Calculated properties

Cu2CoHfSe4 in #121 was studied in SevenNet-l3i5 (machine-learned potential), where its incompressibility equals 49 GPa.